Computed values

Crystal & System & Theory & Remark & Reactant complex (RC) electronic energy relative to infinitely separated reactants [kJ/mol] & ΔE‡_el (separated reactants → TS1, Si-O bond formation) [kJ/mol] & Eel(adduct intermediate) − Eel(separated reactants) [kJ/mol] & Electronic energy of TS2 (Si-O bond cleavage) relative to the separated reactants [kJ/mol] & Eel(product complex) − Eel(separated reactants) [kJ/mol] \\
\hline
aqueous cleavage of the Si-O bond of Si(CH2CH2CF3)(OH)2-OSiH3 (a cluster model of a low-k film or a silane's monolayer) by OH⁻ & extra explicit waters: 3, etchant: 1 M, mechanism: associative & ωB97M-V/SMD//B3LYP-D4 & this method missed its lab check & -87.4 & -36.4 & -68.7 & -51.5 & -85.8 \\